{"compound": "trigonal NbZrI6", "space_group": "P-31m", "system": "on the lattice of ZrVI6", "method": "mTASK", "remark": "doubtful: a missing or small moment may come from starting with too little spin, or none", "DOS near EF (about ±0.2 eV) [states/eV per atom]": 1.165}
{"compound": "cubic RuCsRb2F6", "space_group": "Fm-3m", "method": "MN15-L", "remark": "doubtful: the average over energy may be far from the value at the Fermi level itself, and can even change the other way", "DOS near EF (about ±0.2 eV) [states/eV per atom]": 0.814}
{"compound": "hexagonal Sn2GeN", "space_group": "P63/mmc", "method": "v2-sregTM", "DOS near EF (about ±0.2 eV) [states/eV per atom]": 0.387}
{"compound": "orthorhombic CuCoRu2W4", "space_group": "Amm2", "system": "-1% uniaxial strain along [001]", "method": "PBEsol", "DOS near EF (about ±0.2 eV) [states/eV per atom]": 0.715, "uniaxial stress (tension positive) [GPa]": -2.982}
{"compound": "orthorhombic Pb2Si2CGe3", "space_group": "Cmm2", "method": "LDA", "DOS near EF (about ±0.2 eV) [states/eV per atom]": 0.364}
{"compound": "RuCoPbO6", "space_group": "P312", "system": "-2.25% uniaxial strain along [0001]", "method": "PBEsol", "DOS near EF (about ±0.2 eV) [states/eV per atom]": 0.430, "spin polarization ratio near the Fermi energy [%]": 35.95, "maximum local spin moment [μ_B]": 0.617, "strain energy [meV per atom]": 1.605, "uniaxial stress (tension positive) [GPa]": -1.502}
{"compound": "LuZrSi2", "space_group": "Amm2", "method": "PBEsol", "DOS near EF (about ±0.2 eV) [states/eV per atom]": 0.415, "Fermi-surface average of vF [10⁵ m/s]": 4.040, "Hill-averaged shear modulus GH [GPa]": 82.08, "modulus of elasticity (Hill average) [GPa]": 202.2, "Poisson's ratio (Voigt–Reuss–Hill average)": 0.232, "isotropic aggregate VP [km s⁻¹]": 5.650}
{"compound": "tetragonal AlCo6Ni", "space_group": "P4/mmm", "method": "PBEsol", "DOS near EF (about ±0.2 eV) [states/eV per atom]": 1.365, "spin polarization ratio near the Fermi energy [%]": -68.15, "Hill-averaged shear modulus GH [GPa]": 84.81, "modulus of elasticity (Hill average) [GPa]": 225.1, "elastic modulus C11 [GPa]": 276.4, "elastic modulus C12 [GPa]": 196.6}
{"compound": "La4Al2O", "space_group": "I4/mmm", "system": "+2.4% shear strain between [110] and [001]", "method": "r2SCAN", "DOS near EF (about ±0.2 eV) [states/eV per atom]": 0.693, "strain energy [meV per atom]": 0.718, "shear stress [GPa]": 0.324}
{"compound": "tetragonal PuLi3O4", "space_group": "I4/mmm", "method": "PBEsol", "remark": "doubtful", "DOS near EF (about ±0.2 eV) [states/eV per atom]": 0.418, "spin polarization ratio near the Fermi energy [%]": 100}
{"compound": "rhombohedral Ga3Se2", "space_group": "R-3m", "method": "r2SCAN", "DOS near EF (about ±0.2 eV) [states/eV per atom]": 0.256}
{"compound": "cubic TaZrSr2O6", "space_group": "Fm-3m", "system": "-1% uniaxial strain along [110]", "method": "HSE12s", "DOS near EF (about ±0.2 eV) [states/eV per atom]": 0.181}
{"compound": "Sc3CoIn", "space_group": "P63/mmc", "method": "PBEsol", "DOS near EF (about ±0.2 eV) [states/eV per atom]": 0.952}
{"compound": "orthorhombic PbZn5Sc2", "space_group": "Amm2", "method": "WC", "remark": "doubtful: the average over energy may be far from the value at the Fermi level itself, and can even change the other way", "DOS near EF (about ±0.2 eV) [states/eV per atom]": 0.445}
{"compound": "orthorhombic BiNb5", "space_group": "Cmmm", "method": "LDA", "DOS near EF (about ±0.2 eV) [states/eV per atom]": 0.869}
{"compound": "tetragonal SnAu2Sb", "space_group": "P4/mmm", "system": "-1.6% uniaxial strain along [110]", "method": "LDA", "DOS near EF (about ±0.2 eV) [states/eV per atom]": 0.440, "Fermi-surface average of vF [10⁵ m/s]": 11.53}
{"compound": "orthorhombic Ni3Sb2", "space_group": "Ibam", "system": "+2% biaxial strain in the (001) plane", "method": "r2SCAN", "DOS near EF (about ±0.2 eV) [states/eV per atom]": 0.433, "strain energy [meV per atom]": 6.993, "average in-plane stress (tensile positive) [GPa]": 3.406}
{"compound": "orthorhombic Ga4Zr3", "space_group": "Immm", "system": "+0.5% biaxial strain in the (001) plane", "method": "PBEsol", "DOS near EF (about ±0.2 eV) [states/eV per atom]": 0.477, "strain energy [meV per atom]": 0.584, "average in-plane stress (tensile positive) [GPa]": 1.234}
{"compound": "monoclinic AgCu2", "space_group": "C2/m", "method": "r2SCAN", "DOS near EF (about ±0.2 eV) [states/eV per atom]": 0.282, "energy per atom referenced to the P63/mmc structure [meV per atom]": -114.1}
{"compound": "hexagonal CuNi5", "space_group": "P-6m2", "system": "+1.5% biaxial strain in the (0001) plane", "method": "LDA", "DOS near EF (about ±0.2 eV) [states/eV per atom]": 1.721, "spin polarization ratio near the Fermi energy [%]": -77.36, "maximum local spin moment [μ_B]": 0.635, "MAE (positive for easy axis) [meV per atom]": 0.005, "volumetric magnetocrystalline anisotropy Kmc (positive for easy axis, negative for easy plane) [MJ/m³]": 0.075, "atomic orbital magnetic moment (most magnetic element) [μ_B]": 0.045}
{"compound": "tetragonal Al3Rh2Ru", "space_group": "P4/mmm", "method": "PBEsol", "DOS near EF (about ±0.2 eV) [states/eV per atom]": 0.275}
{"compound": "tetragonal Ni3Co3IrMo", "space_group": "P-4m2", "method": "WC", "DOS near EF (about ±0.2 eV) [states/eV per atom]": 1.243, "spin polarization ratio near the Fermi energy [%]": -17.26, "maximum local spin moment [μ_B]": 0.863}
{"compound": "monoclinic PtHf2Ge", "space_group": "P21/m", "system": "+1.5% biaxial strain in the (001) plane, other dimensions held", "method": "HSE06", "DOS near EF (about ±0.2 eV) [states/eV per atom]": 0.449, "strain energy [meV per atom]": 9.888, "average in-plane stress (tensile positive) [GPa]": 5.351}
{"compound": "rhombohedral Al2Cu3AgIr2", "space_group": "R3m", "system": "+2% biaxial strain in the (0001) plane, other dimensions held", "method": "PBEsol", "DOS near EF (about ±0.2 eV) [states/eV per atom]": 0.451, "strain energy [meV per atom]": 13.84, "average in-plane stress (tensile positive) [GPa]": 8.186}